Zr2RuGa8 in P4/mmm
functional: r²SCAN
elastic stiffness C11: 183 GPa
elastic stiffness C12: 66.9 GPa
elastic stiffness C13: 78.7 GPa
elastic stiffness C33: 201 GPa
elastic stiffness C44: 46.2 GPa
elastic stiffness C66: 34.9 GPa

MgIr4Al3 in P4/mmm
functional: r²SCAN
elastic stiffness C11: 416 GPa
elastic stiffness C12: 136 GPa
elastic stiffness C13: 140 GPa
elastic stiffness C33: 395 GPa
elastic stiffness C44: 140 GPa
elastic stiffness C66: 135 GPa

orthorhombic BaCu<sub>2</sub>Mg<sub>5</sub> in Immm
functional: r²SCAN
elastic stiffness C11: 46.3 GPa
elastic stiffness C12: 28.0 GPa
elastic stiffness C13: 32.4 GPa
elastic stiffness C22: 70.1 GPa
elastic stiffness C23: 26.6 GPa
elastic stiffness C33: 50.9 GPa

tetragonal Bi<sub>2</sub>IO<sub>4</sub>Pr in P4/mmm
functional: r²SCAN
elastic stiffness C11: 157 GPa
elastic stiffness C12: 73.5 GPa
elastic stiffness C13: 32.0 GPa
elastic stiffness C33: 78.0 GPa
elastic stiffness C44: 23.7 GPa
elastic stiffness C66: 70.5 GPa

CaLaPt2Zn4 in Amm2
functional: r²SCAN
elastic stiffness C11: 84.6 GPa
elastic stiffness C12: 91.4 GPa
elastic stiffness C13: 32.3 GPa
elastic stiffness C22: 128 GPa
elastic stiffness C23: 58.5 GPa
elastic stiffness C33: 108 GPa

orthorhombic MnNiS<sub>4</sub>V in Imma
functional: r²SCAN
elastic stiffness C44: 51.6 GPa
elastic stiffness C55: 46.3 GPa
elastic stiffness C66: 33.4 GPa

tetragonal Cu<sub>3</sub>Ga<sub>4</sub>PdY<sub>2</sub> in P-4m2
functional: r²SCAN
elastic stiffness C11: 150 GPa
elastic stiffness C12: 67.2 GPa
elastic stiffness C13: 98.6 GPa
elastic stiffness C33: 142 GPa
elastic stiffness C44: 51.2 GPa
elastic stiffness C66: 42.1 GPa

YGaS3 in Ama2
functional: r²SCAN+rVV10
remark: elastically unstable
elastic stiffness C11: 101 GPa
elastic stiffness C12: 15.4 GPa
elastic stiffness C13: 19.4 GPa
elastic stiffness C22: 25.5 GPa
elastic stiffness C23: 7.7 GPa
elastic stiffness C33: 74.8 GPa

orthorhombic LaPdRh in Imma
functional: r²SCAN
elastic stiffness C11: 170 GPa
elastic stiffness C12: 94.1 GPa
elastic stiffness C13: 124 GPa
elastic stiffness C22: 196 GPa
elastic stiffness C23: 107 GPa
elastic stiffness C33: 159 GPa

monoclinic PSSc<sub>4</sub>Te<sub>2</sub> in P2/m
functional: r²SCAN
elastic stiffness C46: 17.3 GPa

monoclinic Ca<sub>8</sub>NiZn<sub>2</sub> in C2/m
functional: r²SCAN
elastic stiffness C46: -2.2 GPa

tetragonal LaPtSi in I4<sub>1</sub>md
functional: r²SCAN
elastic stiffness C11: 163 GPa
elastic stiffness C12: 77.7 GPa
elastic stiffness C13: 90.7 GPa
elastic stiffness C33: 196 GPa
elastic stiffness C44: 34.6 GPa
elastic stiffness C66: 40.9 GPa